Simulation summary

We ran DFT-r2SCAN on hexagonal NaTaSe2(10-10) (space group No. 194) and found that its surface formation energy is 0.57 J m-2.
When tetragonal BeAl2GeAs4(211) (space group No. 121) is calculated with DFT-r2SCAN, the surface formation energy is 0.93 J m-2.
We ran DFT-r2SCAN on triclinic Na2Li2Sr2CaSi2N6(1-10) (space group No. 1) (remark: may be polar) and found that its surface formation energy is 0.86 J m-2.
When the (10-1) surface of Cs2NaYBr6 (space group P21/c) is calculated with DFT-r2SCAN, the surface formation energy is 0.20 J m-2.
When orthorhombic HfIrGe(101) (space group No. 62) is calculated with DFT-r2SCAN, the surface formation energy is 1.92 J m-2.
When the (001) surface of SrCu9Al4 (space group I4/mcm) is calculated with DFT-r2SCAN, the surface formation energy is 1.42 J m-2.
When the (114) surface of V5Mn4Fe2 (space group I4/mmm) is calculated with DFT-r2SCAN, the surface formation energy is 2.55 J m-2.
We ran DFT-r2SCAN on orthorhombic Ag48HgS23(001) (space group No. 38) (same orientation, cut at a different position) and found that its surface formation energy is 0.27 J m-2.
When hexagonal BaTm2O4(11-21) (space group No. 174) is calculated with DFT-r2SCAN, the surface formation energy is 1.13 J m-2.
We ran DFT-r2SCAN on cubic Ti7Pt6Cu3N3(110) (space group No. 221) and found that its surface formation energy is 2.09 J m-2.
We ran DFT-r2SCAN on the (101) surface of TiWB3 (space group Cmcm) and found that its surface formation energy is 2.88 J m-2.
We ran DFT-r2SCAN on double perovskite Sr2ZnWO6(11-3) (space group No. 14) and found that its surface formation energy is 1.09 J m-2.